[HSE06 hybrid DFT] gamma-In₂S₃: calculated direct band gap = 1.96 eV; vs observed: In2S3 (β, tetragonal, spinel type, I41/amd): smallest direct gap = 2.03 eV